First-principles data

Task: estimate the G0W0@HSE06 result for CrO (chromous oxide) in P42/mmc, tetragonal (start: HSE06).
Answer: Eg (G0W0/HSE06) 2.95 eV, smallest same-spin direct gap from G0W0 on top of HSE06 2.95 eV, CBM exchange splitting (G0W0, HSE06 starting point) 0.00 eV and VBM exchange splitting ΔEex (G₀W₀/HSE06) 0.00 eV

Task: estimate the G0W0@HSE06 result for InVF3 in R-3, rhombohedral (start: HSE06).
Answer: Eg (G0W0/HSE06) 3.04 eV, smallest same-spin direct gap from G0W0 on top of HSE06 3.12 eV, CBM exchange splitting (G0W0, HSE06 starting point) 0.00 eV and VBM exchange splitting ΔEex (G₀W₀/HSE06) 0.00 eV

Q: What does G0W0@HSE06 give for FeSnO2F2 in Pmn21 (start: HSE06)?
A: The Eg (G0W0/HSE06) is 2.47 eV, the smallest same-spin direct gap from G0W0 on top of HSE06 is 3.08 eV, the CBM exchange splitting (G0W0, HSE06 starting point) is 0.00 eV and the VBM exchange splitting ΔEex (G₀W₀/HSE06) is 0.00 eV.

Task: estimate the G0W0@HSE06 result for FeMoF6 in R-3, rhombohedral (start: HSE06).
Answer: Eg (G0W0/HSE06) 3.31 eV, smallest same-spin direct gap from G0W0 on top of HSE06 3.35 eV, CBM exchange splitting (G0W0, HSE06 starting point) 2.21 eV and VBM exchange splitting ΔEex (G₀W₀/HSE06) 3.44 eV

Q: What does G0W0@HSE06 give for NiCoF6 in R-3, rhombohedral (start: HSE06)?
A: The Eg (G0W0/HSE06) is 2.92 eV, the smallest same-spin direct gap from G0W0 on top of HSE06 is 2.97 eV, the CBM exchange splitting (G0W0, HSE06 starting point) is 0.52 eV and the VBM exchange splitting ΔEex (G₀W₀/HSE06) is 0.66 eV.

Q: What does G0W0@HSE06 give for LiMnFe2O4 in P-1, triclinic (start: HSE06)?
A: The Eg (G0W0/HSE06) is 1.06 eV, the smallest same-spin direct gap from G0W0 on top of HSE06 is 1.06 eV, the CBM exchange splitting (G0W0, HSE06 starting point) is 1.71 eV and the VBM exchange splitting ΔEex (G₀W₀/HSE06) is 2.06 eV.

Task: estimate the G0W0@HSE06 result for AgCoF3 in P21/m (start: HSE06).
Answer: Eg (G0W0/HSE06) 4.43 eV, smallest same-spin direct gap from G0W0 on top of HSE06 4.43 eV, CBM exchange splitting (G0W0, HSE06 starting point) 0.00 eV and VBM exchange splitting ΔEex (G₀W₀/HSE06) 0.00 eV

Q: What does G0W0@HSE06 give for O3-type NaCrS2 in R-3m (start: HSE06)?
A: The Eg (G0W0/HSE06) is 3.28 eV, the smallest same-spin direct gap from G0W0 on top of HSE06 is 3.56 eV, the CBM exchange splitting (G0W0, HSE06 starting point) is 0.16 eV and the VBM exchange splitting ΔEex (G₀W₀/HSE06) is 0.13 eV.

Task: estimate the G0W0@HSE06 result for CrMoO4 in Cmmm (start: HSE06).
Answer: Eg (G0W0/HSE06) 1.14 eV, smallest same-spin direct gap from G0W0 on top of HSE06 1.35 eV, CBM exchange splitting (G0W0, HSE06 starting point) 0.84 eV and VBM exchange splitting ΔEex (G₀W₀/HSE06) 1.58 eV

Q: What does G0W0@HSE06 give for NiF3 (nickel(III) fluoride) in R-3, rhombohedral (start: HSE06)?
A: The Eg (G0W0/HSE06) is 2.47 eV, the smallest same-spin direct gap from G0W0 on top of HSE06 is 3.04 eV, the CBM exchange splitting (G0W0, HSE06 starting point) is 0.52 eV and the VBM exchange splitting ΔEex (G₀W₀/HSE06) is 0.49 eV.

Task: estimate the G0W0@HSE06 result for AgNiF3 in Cmmm (start: HSE06).
Answer: Eg (G0W0/HSE06) 4.65 eV, smallest same-spin direct gap from G0W0 on top of HSE06 4.84 eV, CBM exchange splitting (G0W0, HSE06 starting point) 0.00 eV and VBM exchange splitting ΔEex (G₀W₀/HSE06) 0.22 eV

Task: estimate the G0W0@HSE06 result for CdVF4 in P21/c (start: HSE06).
Answer: Eg (G0W0/HSE06) 3.24 eV, smallest same-spin direct gap from G0W0 on top of HSE06 3.27 eV, CBM exchange splitting (G0W0, HSE06 starting point) 0.07 eV and VBM exchange splitting ΔEex (G₀W₀/HSE06) 4.98 eV